First-principles data

compound, space group, functional, calculated Eg [eV]
LiSr6Ru2O12, "C2/m, #12", DFT-HSE06, 0.15